Computed values

DFT (PBEsol) gives tetragonal CFeMn$_{2}$Sn (No. 123) (uniaxially strained by +1.5% along [100]) a calculated E$_{g}$ of 0.00 eV. DFT-LDA gives hexagonal CoIr (No. 194) (ε$_{biax}$ = +3.6% in the (0001) plane) (remark: not the ground state) a D(E) averaged from about 0.2 eV below to about 0.2 eV above E$_{F}$ of 1.553 states/eV per atom, a mean Fermi speed of 2.907 10⁵ m/s, a degree of spin polarisation around E$_{F}$ of -10.53 % and a largest local magnetic moment (spin contribution) of 1.452 Bohr magnetons. HSEsol gives trigonal Ga$_{2}$InO$_{6}$Sc (No. 164) a calculated smallest direct gap of 3.886 eV. PET-OMat-S (machine-learned potential) gives ScBN2 (R-3m) a wavenumber of the lowest-lying optical phonon at the Brillouin zone centre (negative if imaginary) of -506.5 1/cm. r2SCAN meta-GGA gives h-boron nitride (under an applied pressure of 4.5 GPa) an effective mass of electrons of 0.43 mₑ. DFT-LDA gives WC-type molybdenum monocarbide (uniaxially strained by +1% along [0001]) an average volume per atom of 10.0 Å³ per atom. rev-vdW-DF2 predicts that AlP (P-6m2) has a mass per unit volume of 2.319 g/cc, an average nearest-neighbor distance of 2.301 Å, a cell length a of 3.986 Å, a unit cell dimension c of 6.033 Å and a mean bond length between the Al site and its 3 nearest neighbours of 2.301 Å. Measurements on AlP (cubic, F-43m) find a density of 2.4 g/cm³ (300 K). r2SCAN+rVV10 predicts that WReS4 (P-6m2) (at 6 GPa) has a magnetization M of 0.10 Bohr magnetons per atom. DFT (PBE) predicts that trigonal HfN$_{2}$Zr (No. 156) (remark: doubtful: it includes the strain energy of another functional's geometry) has a formation energy per atom of -1.92 eV/atom. DFT (PBEsol) predicts that tetragonal Al$_{2}$Cu (No. 139) has a calculated E$_{g}$ of 0.00 eV. In the lab, Al2Cu (Al2Cu type, I4/mcm) shows a band gap of 0 eV (a metal, no gap). r2SCAN meta-GGA gives tetragonal Au$_{5}$Pt$_{3}$ (No. 99) (remark: doubtful: it includes the strain energy of another functional's geometry) a formation energy per atom of 0.03 eV/atom. DFT (PBE) predicts that trigonal CGe$_{4}$Sn$_{3}$ (No. 156) has an average volume per atom of 24.8 Å³ per atom. DFT (PBE) predicts that orthorhombic strontium iodide (SrI$_{2}$) (No. 62) (uniaxially strained by +1.5% along [100]) has a distance from strontium to the furthest atom in its first coordination sphere of 3.559 Å and a mean ε$_{trans}$ of -0.392 %. r2SCAN meta-GGA gives Na2CO3 (C2/m) (+3.6% biaxial strain in the (100) plane, other dimensions held) an effective mass of electrons of 0.61 mₑ. r2SCAN meta-GGA gives trigonal MgO$_{4}$Zn$_{3}$ (No. 156) (ε$_{biax}$ = -1% in the (0001) plane) an elastic strain energy of 1.535 meV atom⁻¹ and an average in-plane stress (tensile positive) of -2.171 GPa. DFT (PBE) predicts that InGaZnO4 (R3m) (+1.5% uniaxial strain along [0001]) has an effective mass of electrons of 0.19 mₑ. Experiment gives unstrained InGaZnO4 (amorphous) an electron mass of 0.34 m_e. PET-OMat-S (machine-learned potential) predicts that GeSi4C5 (R3m) (remark: without LO-TO splitting) has a highest Γ-point phonon frequency of 904 1/cm. DFT (PBE) predicts that rock-salt lead selenide (ε$_{biax}$ = -2% in the (111) plane) has a cell length a of 6.178 Å, a mass per unit volume of 8.069 g/cc, an average nearest-neighbor distance of 3.089 Å, a shortest Se–X distance (X in the first shell) of 3.089 Å, a distance from selenium to the furthest atom in its first coordination sphere of 3.089 Å and a strain perpendicular to the (111) plane of 2.014 %. In experiments on unstrained PbSe (Fm-3m), the density is 8120 kg/m³. In experiments on unstrained PbSe (rock-salt, Fm-3m), a = 6.152 Å. revPBE gives 211 MAX phase AlCZr$_{2}$ an average volume per atom of 17.7 Å³ per atom. PET-OMAD-S (machine-learned potential) gives gamma-indium(III) selenide (No. 169) a formation energy per atom of -0.49 eV/atom. Measurements on In2Se3 (SOL-A) find a formation enthalpy of -0.676 eV/atom (298 K). SevenNet-0 (machine-learned potential) predicts that orthorhombic CoHfNiY (No. 26) has a wavenumber of the lowest-lying optical phonon at the Brillouin zone centre (negative if imaginary) of 71.72 1/cm. DFT (PBEsol) predicts that monoclinic C$_{4}$MoNbTa$_{2}$ (No. 12) (ε$_{biax}$ = +1.5% in the (100) plane) has a cell length a of 10.23 Å, a cell parameter along the b axis of 3.165 Å, a unit cell dimension c of 5.505 Å, a mass per unit volume of 11.34 g/cc, an average nearest-neighbor distance of 2.201 Å and a shortest Mo–X distance (X in the first shell) of 2.226 Å. PET-OMAD-S (machine-learned potential) gives hexagonal BSi$_{2}$Ti$_{6}$ (No. 189) (ε$_{biax}$ = +2% in the (0001) plane) an elastic strain energy of 9.140 meV atom⁻¹ and an average in-plane stress (tensile positive) of 4.984 GPa. r2SCAN+rVV10 gives MoOs2Al (Fm-3m) a wavenumber of the lowest-lying optical phonon at the Brillouin zone centre (negative if imaginary) of 180.0 1/cm. vdW-DF-cx gives CaZrPd4Bi2 (R-3m) a D(E) averaged from about 0.2 eV below to about 0.2 eV above E$_{F}$ of 0.243 states/eV per atom. DFT (PBEsol) predicts that WMoO4 (P-6m2) has an effective mass of electrons of 0.64 mₑ. MACE-MPA-0 (machine-learned potential) gives antiperovskite Sc3InC (Pm-3m) a bulk modulus K of 100 GPa. DFT (PBEsol) gives rhombohedral Ge$_{9}$Si (No. 160) a formation energy per atom of 0.01 eV/atom. r2SCAN meta-GGA gives orthorhombic MoW (No. 74) a D(E) averaged from about 0.2 eV below to about 0.2 eV above E$_{F}$ of 0.474 states/eV per atom. DFT-LDA predicts that hexagonal dinickel germanide (Ni$_{2}$Ge) (No. 194) has a D(E) averaged from about 0.2 eV below to about 0.2 eV above E$_{F}$ of 0.574 states/eV per atom. PBE0@PBE predicts that monoclinic zirconium disulfide (ZrS$_{2}$) (No. 14) (ε$_{biax}$ = -1.6% in the (010) plane) has a calculated E$_{g}$ of 2.07 eV. Experimentally, ZrS2 (P-3m1) has a band gap of 1.68 eV (n-type). DFT (PBE) predicts that ZrVMn (Imma) (+1.5% uniaxial strain along [010], other dimensions held) has a D(E) averaged from about 0.2 eV below to about 0.2 eV above E$_{F}$ of 0.853 states/eV per atom, an elastic strain energy of 2.356 meV atom⁻¹ and a uniaxial stress (tension positive) of 3.491 GPa.